First-principles data

compound  system  method  remark  core-level Zn 2p3/2 binding-energy shift (relative to the substrate's own line) [eV]
hydroxylated w-ZnO(0001) with a bridging OH coverage of 5.6 nm⁻²  surface Zn atom (bonded to 3 O, and to O of the adsorbate; 1.3 Å below the adsorbate-free surface's top heavy atom) beside intact adsorbed hexafluoroacetylacetone (enol), 0.92 nm⁻² coverage  HSE06 ΔSCF on r2SCAN+rVV10 geometries  its lab check passed, but had no case like this; the slab has an unscreened polarization field; the slab's own field lowers the top's lines by roughly 0.2 eV against the substrate's; a bond of the surface opens  0.03